Simulation summary

[MACE-MPA-0 (machine-learned potential)] Nb8Au (I4/mmm), (110) surface, 20.5 Å film: surface energy = 2.30 J/m2
[r2SCAN+D3(BJ)-ATM] Na4Ag2PSb (Amm2), Si_{Sb}, on 1 of 4 sublattice sites: theoretical widest gap near the Fermi level = 0.246 eV, theoretical gap between filled and empty levels = 0.000 eV
[HSEsol] strontium tin selenide (SrSn2Se3) (P-3m1), (10-10) surface, d_slab = 11.1 Å: theoretical smallest direct gap = 0.972 eV
[HISS] Pd4Sn intermetallic (Fdd2), (100) surface, d_slab = 7.2 Å (remark: doubtful: the cells may differ in a second way, such as a distortion that only some of them made, so their differences needn't come from the stated change): work function = 4.90 eV
[HSE06] Ca2LaTaO6 (C2/m), (010) surface, 5.9 Å film: electron affinity = 2.08 eV
[DD-RSH-CAM] rock-salt PbTe (Fm-3m), Ti_{Pb}, on 1 of 16 sublattice sites (remark: doubtful): theoretical widest gap near the Fermi level = 1.135 eV, theoretical gap between filled and empty levels = 1.135 eV [observed: undoped PbTe (rock salt, Fm-3m): band gap 0.32 eV (300 K)]
[HSE06] In3P2As (100) surface (Pmn2_1), d_slab = 8.4 Å: ionization potential = 5.55 eV
[PET-OMat-S (machine-learned potential)] scandium ruthenium rhodium boride (ScRuRh2B) (P4/mmm), neutral H_{i}, pure-element reservoirs, 30-atom supercell: formation energy = -0.37 eV
[PBEsol] NiAs-type TiSe (P63/mmc), Zr substituting for Ti, 1 in 18: substitution energy = -0.17 eV
[PET-OMAD-S (machine-learned potential)] magnesium zinc platinum silicide (Mg3ZnPt6Si2) (R3m): formation energy = -0.74 eV/atom
[LDA] In3Ga3PSb5 (Cm), neutral P-on-Sb antisite (site 4 of 5), 36-atom cell, from the pure elements (remark: doubtful: it includes the strain energy of another functional's geometry): formation energy = -0.06 eV
[SevenNet-l3i5 (machine-learned potential)] Ir4Al intermetallic (I4/m), (110) surface, d_slab = 8.5 Å: surface energy = 2.63 J/m2